Simulation summary

Calculations on Hg3W7As2S12 (#174) with HSE06 yield a magnetization M of 0.0 μB per atom. With r2SCAN, we obtain for Na3RhSi (#129) a ΔE_f of -0.3 eV/atom. Calculations on KBaGe6 (#187) (wavelength: 633, thickness: 10) with r²SCAN+rVV10 yield a plasma energy (minimum over polarisation directions) of 1.92 eV, a principal plasma energy ratio ħω_p,mid/ħω_p,max of 0.20, a reflectivity at 633 nm of 48 %, a plasmonic quality factor −ε_1/ε_2 at 633 nm of 0.00, a L* value of 74 and a CIELAB a* of 3. With r2SCAN, we obtain for La2O2Te (I4/mmm) a conduction-band density of states effective mass of 4.04 m_0, an electron effective mass in the lightest direction of 1.52 m_0, a m*_e along the heaviest axis of 3.12 m_0, a CB to CB+1 separation ΔE at the CBM k-point of 0.11 eV, a DOS effective mass m_d* for holes of 3.34 m_0 and a minimum eigenvalue of the hole effective-mass tensor of 0.42 m_0. Calculations on thiogallate-type CdAl2S4 with a calculation of effective masses (r²SCAN on HSE06's structure, without spin-orbit coupling) yield an avg. m_h* of 2.89 m_0, a conduction-band density of states effective mass of 0.29 m_0, an electron effective mass in the lightest direction of 0.27 m_0, a m*_e along the heaviest axis of 0.37 m_0, a CB to CB+1 separation ΔE at the CBM k-point of 0.64 eV and a DOS effective mass m_d* for holes of 8.19 m_0. Calculations on KMg4As3 (#123) with r2SCAN yield a ΔE_f of -0.8 eV/atom. Calculations on MgAgGe (#129) with r²SCAN+rVV10 yield a mass density of 6.07 g/cm^3, a cohesive energy (E_coh) of 3.10 eV/atom and an electronic DOS g(E_F) of 0.289 per eV per atom. Calculations on Ag2HgTeI2 (Imm2) (no spin) with HSE06+D3 yield a mean atomic volume of 34 Å³ per atom. Calculations on Na2Ti3O7 (#11) with r²SCAN, of the electrons alone, at long wavelengths yield a refractive index of 2.045 and an optical birefringence of 0.266. Calculations on Tl2Se3(PF6)2 (#1) with HSE06 yield a mean atomic volume of 21 Å³ per atom. Calculations on ScTa3O6 (#182) with r2SCAN yield a mass density of 9.61 g/cm^3, an energy above the lowest-energy combination of other phases of 41 meV atom⁻¹ and a cohesive energy (E_coh) of 7.42 eV/atom. With r2SCAN, we obtain for Na4Ti11O24 (#12) a ΔE_f of -3.1 eV/atom. With r2SCAN, we obtain for scheelite-type CaCrO4 a Fröhlich α_e of 4.52, a large-polaron binding energy E_p (electrons) of 250.5 meV, a Fröhlich coupling constant for holes of 5.88, a ⟨ħω_LO⟩ of 52 meV, an electronic dielectric constant used for the polaron calculation of 3.88 and a zero-frequency permittivity ε(0) used in polaron modelling of 11.8. Calculations on CsZn2Sb2 (#139) with PBEsol yield a phonon-limited resistivity along the most conductive direction at room temperature of 27.68 μΩ-cm, a ratio of the largest to the smallest principal resistivity of 58.34, an electron-phonon resistivity at 77 K in the Ziman approximation of 9.57 μΩ-cm, a phonon-limited TCR at room temperature of 0.34 % per K, an electron mean free time in the Drude model at room temperature of 7.8 fs and a ħω_p (PBEsol) of 3.91 eV. With r²SCAN, of the electrons alone, at long wavelengths, we obtain for Na3Y(BO3)2 (#14) a refractive index of 1.651 and an optical birefringence of 0.091. With r²SCAN, from the optical spectrum, we obtain for CuSeS (#198) an ω_p,intra of 3.96 eV. With r²SCAN, of the electrons alone, at long wavelengths, we obtain for HgMo3Te2Se4 (#187) an optical birefringence of 1.566 and a refractive index of 3.564. With r2SCAN, we obtain for Sr4Pt4GeP3 (P21) a calculated band gap E_g of 0.0 eV. With r2SCAN, we obtain for LiAlF4 (#20) a mass density of 2.80 g/cm^3, an energy above the lowest-energy combination of other phases of 19 meV atom⁻¹ and a cohesive energy (E_coh) of 5.08 eV/atom. With r2SCAN, we obtain for Ca2PdGe3 (#191) a mass density of 5.12 g/cm^3, an energy above the lowest-energy combination of other phases of -39 meV atom⁻¹, a cohesive energy (E_coh) of 4.06 eV/atom and an electronic DOS g(E_F) of 0.21 per eV per atom. Calculations on Ge2As2Se3S2 (#164) with r2SCAN yield a clamped-ion dielectric permittivity ε(∞) of 32.87. With r2SCAN, we obtain for LiPdH2 (#166) a room-temperature resistivity of 3 μΩ-cm. Calculations on LiSc(CN2)2 (P2/m) with PBEsol, of the electrons alone yield a refractive index of 2.213 and an optical birefringence of 0.919. Calculations on YbSc2 (#139) with r2SCAN yield a mass density of 5.28 g/cm^3, a cohesive energy (E_coh) of 3.27 eV/atom and an electronic DOS g(E_F) of 1.264 per eV per atom. With optB86b-vdW, we obtain for InSbBr6 (#5) a ΔE_f of -0.7 eV/atom. With r2SCAN, we obtain for Ti2BN (#63) a magnetization M of 0.0 μB per atom. With HSE06, we obtain for cubic perovskite CsHgF3 (#221) a calculated direct gap E_g^dir of 4.85 eV. Calculations on Sr4BiSbO (#107) with r2SCAN yield a max. k_t² of 11.7 %, a maximum longitudinal piezoelectric strain coefficient d of 22.4 pC/N, a maximum longitudinal piezoelectric stress coefficient of 1.09 C/m2, a maximum longitudinal piezoelectric voltage coefficient of 125.6 mV m/N, a hydrostatic piezoelectric charge coefficient of 12.8 pC/N and a maximum shear piezoelectric coefficient over all crystal orientations of 20.8 pC/N. With PBEsol, we obtain for PbZn2S2 (#156) (wavelength: 555, thickness: 200) a CIELAB a* of 6, a CIELAB b* of 4, a chroma in the L*a*b* color space of 7, a solar absorptance of a flat surface of 57 %, a visible light transmittance of a film 200 nm thick of 0.0 % and a width of the spectral range with hyperbolic behavior of 0.24 eV. With r2SCAN, we obtain for ThNi2Si2 (#139) a mass density of 8.57 g/cm^3, an energy above the lowest-energy combination of other phases of 122 meV atom⁻¹, a cohesive energy (E_coh) of 5.66 eV/atom and an electronic DOS g(E_F) of 0.45 per eV per atom. Experimentally, it has a density of 8.49 g/cm³ (ThCr2Si2 type, X-ray density, X-ray diffraction). Calculations on ZnGa2P4 (P21) with r2SCAN yield a mass density of 3.87 g/cm^3, an energy above the lowest-energy combination of other phases of 43 meV atom⁻¹ and a cohesive energy (E_coh) of 3.36 eV/atom. Calculations on ZrCl4 (#65) with r²SCAN+rVV10 yield a ΔE_f of -2.1 eV/atom. When ZrCl4 (P2/c) is measured, the formation enthalpy is -233 kcal/mol, or -2.02 eV/atom (298 K).